Within RPA@r2SCAN, V2SeS3H2 (space group Pm, #6) is found to have a formation energy referenced to the R3m phases of VSe2H and VS2H of 4.2 meV atom⁻¹.